First-principles data

We ran PET-OMAD-S (machine-learned potential) on Mo2GaC MAX phase (P63/mmc) (+2.4% biaxial strain in the (0001) plane, other dimensions held) and found that its total energy per atom referenced to zero strain is 16.80 meV atom⁻¹ and its average in-plane normal stress (+ tensile, − compressive) is 8.293 GPa.

We ran PET-OMat-S (machine-learned potential) on NbTi₄N₅ (R3̄m) (ε_[0001] = +0.8%, uniaxial) and found that its total energy per atom referenced to zero strain is 0.624 meV atom⁻¹ and its uniaxial stress (+ tensile, − compressive) is 2.460 GPa.

When CaBe2Ge2-type Pt₂SrAs₂ (-0.8% (100) biaxial strain) is calculated with PET-OMat-S (machine-learned potential), the total energy per atom referenced to zero strain is 1.241 meV atom⁻¹ and the average in-plane normal stress (+ tensile, − compressive) is -1.225 GPa.

We ran SevenNet-l3i5 (machine-learned potential) on a sheet of MoVS4 (-1.6% uniaxial strain in its plane, at right angles to a shortest lattice vector) and found that its total energy per atom referenced to zero strain is 2.186 meV atom⁻¹ and its 2D uniaxial stress σ (positive in tension) is -1.467 N/m.

When RuSbAs (Pmn2₁) (+2% biaxial strain parallel to (010), zero out-of-plane strain) is calculated with PET-OMat-S (machine-learned potential), the total energy per atom referenced to zero strain is 12.70 meV atom⁻¹ and the average in-plane normal stress (+ tensile, − compressive) is 4.913 GPa.

When Ti₅ZrN₆ (C2/m) (ε_[100] = +1%, uniaxial) is calculated with GFN1-xTB (tight binding), the total energy per atom referenced to zero strain is 0.983 meV atom⁻¹ and the uniaxial stress (+ tensile, − compressive) is 2.805 GPa.

We ran PBE+D3(BJ) on ordered W₀.₂₅Mo₀.₇₅Se₂ (P6̄m2) (strained +4.5% in shear between [0001] and [112̄0]) and found that its total energy per atom referenced to zero strain is 2.646 meV atom⁻¹ and its shearing stress is 0.894 GPa.

We ran Tersoff (force field) on Ge₇Si₅ (P3m1) (-3% (101̄0) biaxial strain) and found that its total energy per atom referenced to zero strain is 23.34 meV atom⁻¹ and its average in-plane normal stress (+ tensile, − compressive) is -6.011 GPa.